Computed values

InS3Si in P-31m, (0001) in-plane biaxial strain of -0.5% | DFT-LDA | lowest optical phonon at the zone centre (negative if imaginary): 51.77 cm⁻¹
WReS3Se in P3m1 | rVV10 | lowest optical phonon at the zone centre (negative if imaginary): 21.42 cm⁻¹
Se8Sn3Ti in P2/m, ε_[100] = +2.4%, uniaxial | rVV10 | lowest optical phonon at the zone centre (negative if imaginary): -70.66 cm⁻¹
WTaAl6 in C2/m | DFT (PBEsol) | lowest optical phonon at the zone centre (negative if imaginary): 97.37 cm⁻¹
AlGaI6Sn in R3, ε_[1-100] = +1%, uniaxial | r²SCAN+D3(BJ) | lowest optical phonon at the zone centre (negative if imaginary): 22.44 cm⁻¹
Mo2Ti3 in R-3m, (0001) in-plane biaxial strain of +1% | hybrid DFT (HSE06) | lowest optical phonon at the zone centre (negative if imaginary): 134.2 cm⁻¹
Ca2InSbO6 in C2/m | SevenNet-0+D3(BJ) (machine-learned potential) | lowest optical phonon at the zone centre (negative if imaginary): 48.08 cm⁻¹
MoTi5 in P-1 | SevenNet-l3i5 (machine-learned potential) | lowest optical phonon at the zone centre (negative if imaginary): 66.61 cm⁻¹
Nb2Mo4IrPt in Pm | PET-OMAD-S (machine-learned potential) | lowest optical phonon at the zone centre (negative if imaginary): 87.21 cm⁻¹
CdHg5S4Te2 in P3m1, ε_[11-20] = +1%, uniaxial | DFT (PBEsol) | lowest optical phonon at the zone centre (negative if imaginary): 14.54 cm⁻¹
Fe6SnSi in P4/mmm | DFT (PBEsol) | lowest optical phonon at the zone centre (negative if imaginary): 115.8 cm⁻¹
C3NTi4 in P4/mmm | PET-MAD-S 1.6 (machine-learned potential) | lowest optical phonon at the zone centre (negative if imaginary): 188.2 cm⁻¹
BBrO3Sn2 in P321 | DFT (r2SCAN) | lowest optical phonon at the zone centre (negative if imaginary): 62.32 cm⁻¹ | mean lattice thermal conductivity at 300 K: 1.100 W/(m K) | lattice thermal conductivity across the c axis at 300 K: 1.268 W/(m K) | lattice thermal conductivity along the c axis at 300 K: 0.764 W/(m K) | mean lattice thermal conductivity at 300 K with a single isotope of each element: 1.133 W/(m K)
1T-SiTe2 in P-3m1, (0001) in-plane biaxial strain of +2.4% | DFT-LDA | lowest optical phonon at the zone centre (negative if imaginary): 88.45 cm⁻¹
Se3W in Im-3, (001) in-plane biaxial strain of -3% | MACE-MPA-0 (machine-learned potential) | lowest optical phonon at the zone centre (negative if imaginary): 30.34 cm⁻¹
CdMg2O8Pt2Zn in Imm2, ε_[010] = -1%, uniaxial | DFT (r2SCAN) | lowest optical phonon at the zone centre (negative if imaginary): 113.5 cm⁻¹ | mean electronic relative permittivity: 4.915 | long-wavelength refractive index (mean over directions): 2.217
CuHfIr2 in P4/mmm | DFT-LDA | lowest optical phonon at the zone centre (negative if imaginary): 118.5 cm⁻¹
Pd3Ag in Pm-3m | DFT (r2SCAN) | lowest optical phonon at the zone centre (negative if imaginary): 137.6 cm⁻¹
AgCu2SbTe4 in I-42m | DFT (r2SCAN) | lowest optical phonon at the zone centre (negative if imaginary): 38.22 cm⁻¹ | mean lattice thermal conductivity at 300 K: 2.778 W/(m K) | lattice thermal conductivity across the c axis at 300 K: 2.994 W/(m K) | lattice thermal conductivity along the c axis at 300 K: 2.344 W/(m K) | mean lattice thermal conductivity at 300 K with a single isotope of each element: 2.794 W/(m K)
FrAgF5 in C2/m | DFT (r2SCAN) | lowest optical phonon at the zone centre (negative if imaginary): 49.32 cm⁻¹
AgNb5 in Cmmm, ε_[100] = -3%, uniaxial | DFT (r2SCAN) | lowest optical phonon at the zone centre (negative if imaginary): 102.7 cm⁻¹
Al3AsGa2P4 in Imm2, (010) in-plane biaxial strain of +2.4% | DFT (r2SCAN) | lowest optical phonon at the zone centre (negative if imaginary): 80.81 cm⁻¹ | mean electronic relative permittivity: 8.446 | long-wavelength refractive index (mean over directions): 2.906
LiN2Ta in I-42d, in the unit cell of LiVN2 | hybrid DFT (HSE06) | lowest optical phonon at the zone centre (negative if imaginary): 195.3 cm⁻¹
InGeSbSe4 in R3m | rVV10 | lowest optical phonon at the zone centre (negative if imaginary): 37.16 cm⁻¹
HfO2 in Pca2_1, ε_[001] = -4.5%, uniaxial | DFT (PBEsol) | lowest optical phonon at the zone centre (negative if imaginary): 130.1 cm⁻¹ | mean lattice thermal conductivity at 300 K: 13.64 W/(m K) | mean lattice thermal conductivity at 300 K with a single isotope of each element: 13.69 W/(m K) [measured: unstrained HfO2 (monoclinic, P21/c): thermal conductivity = 1.67 W/(m K) (311 K)]
TaTiW2 in Imm2 | EAM (force field) | lowest optical phonon at the zone centre (negative if imaginary): 103.5 cm⁻¹
AsNiY in P6_3/mmc | DFT (r2SCAN) | lowest optical phonon at the zone centre (negative if imaginary): 79.75 cm⁻¹
CuInTe2 in I-42d, -1.5% biaxial strain in the (110) plane, other dimensions held | DFT (PBEsol) | lowest optical phonon at the zone centre (negative if imaginary): 44.08 cm⁻¹
CaGa2Si2 in P-3m1 | PET-OMat-S (machine-learned potential) | lowest optical phonon at the zone centre (negative if imaginary): 72.05 cm⁻¹
Ga2NbO8Ta in P2 | DFT (PBEsol) | lowest optical phonon at the zone centre (negative if imaginary): 124.5 cm⁻¹ | mean electronic relative permittivity: 5.301 | long-wavelength refractive index (mean over directions): 2.302
BeGeN2 in I-42d | DFT (PBEsol) | lowest optical phonon at the zone centre (negative if imaginary): 256.4 cm⁻¹ | mean electronic relative permittivity: 5.290 | long-wavelength refractive index (mean over directions): 2.300 | birefringence (extraordinary less ordinary index): 0.017
AuMg3Pt2 in P4/mmm | DFT (PBEsol) | lowest optical phonon at the zone centre (negative if imaginary): 61.84 cm⁻¹